{"formula": "Pd-Au-Sn compound PdAu2Sn4", "sg": "C2/m", "case": "(110) facet, 11.7 Å thick", "xc": "BEEF-vdW", "work function [eV]": 4.46}
{"formula": "HfTaNb2C4", "sg": "R3m", "case": "(11-20) surface, 4.8 Å film", "xc": "hybrid DFT (HSE06)", "work function [eV]": 3.85}
{"formula": "(010)-oriented Nb3As2P surface", "sg": "Imm2", "case": "10.2 Å thick", "xc": "DFT (PBEsol)", "work function [eV]": 4.63}
{"formula": "Ti3Ir", "sg": "Immm", "case": "(010) surface, 8.8 Å film", "xc": "HSE03", "work function [eV]": 4.48}
{"formula": "Cu2SiSeTe2", "sg": "Cmc21", "case": "(010) surface, 7.0 Å film", "xc": "BEEF-vdW", "work function [eV]": 4.99}
{"formula": "RhCoZnAl", "sg": "F-43m", "case": "(110) surface, 6.2 Å film", "xc": "DFT (r2SCAN)", "work function [eV]": 4.76}
{"formula": "(11-20)-oriented dihafnium nitride surface", "sg": "P-3m1", "case": "14.4 Å thick", "xc": "DFT (PBEsol)", "work function [eV]": 3.18}
{"formula": "ScRhCoSi2", "sg": "I-4m2", "case": "(100) surface, 7.7 Å film", "xc": "optPBE-vdW", "work function [eV]": 4.58}
{"formula": "MgOsO4 (magnesium osmium oxide)", "sg": "Cmmm", "case": "(010) facet, 6.5 Å thick", "xc": "r2SCAN+D3(BJ)", "remark": "doubtful", "work function [eV]": 6.12}
{"formula": "NbSeTe", "sg": "R3m", "case": "ultrathin sheet, 3L", "xc": "r2SCAN+SOC", "remark": "doubtful", "work function [eV]": 5.43}
{"formula": "Ba-Cd compound Ba2Cd", "sg": "I4/mmm", "case": "(110) facet, 8.9 Å thick", "xc": "DFT (r2SCAN)", "work function [eV]": 2.50}
{"formula": "Y-Ru-Cu compound Y4RuCu3", "case": "film, in (110) orientation,, thickness of about 7 Å, with substitution of the outermost Cu by Ni", "xc": "hybrid DFT (HSE06)", "work function [eV]": 3.32}
{"formula": "V-Co-Ni compound V3CoNi2", "sg": "P4/mmm", "case": "(101) facet, 9.8 Å thick", "xc": "DFT (r2SCAN)", "work function [eV]": 4.44}
{"formula": "LaCu2P2 (lanthanum copper phosphide)", "case": "film, in (10-11) orientation,, thickness ≈ 12 Å, indices referred to the ordered cell, Gd substituted for the outermost La", "xc": "hybrid DFT (HSE06)", "work function [eV]": 4.54}
{"formula": "Au2Ag6Sb (gold silver antimonide)", "sg": "Immm", "case": "(010) facet, 8.7 Å thick", "xc": "DFT (PBEsol)", "work function [eV]": 4.27}
{"formula": "Pd-Au-Cu compound Pd2AuCu2", "case": "film, in (001) orientation,, ~9 Å slab cut parallel to {110} of the tetragonal parent structure, with Ni occupying the outermost Pd sites", "xc": "hybrid DFT (HSE06)", "remark": "doubtful", "work function [eV]": 4.30}